First-principles data

Within r2SCAN, an In vacancy near the interface of Al2O3 on In-terminated InP(001) (6.5 Å into the InP from interface 1, the upper cation-terminated (001) face of InP against Al2O3, at a site bonded to 4 P) (remark: one site in one model; the defect moves or rebonds away from this site; not converged with the cell's size; the same calculation in HSE06 missed its lab check) is found to have an ε(+1/-3) − E_VBM, InP of 0.88 eV.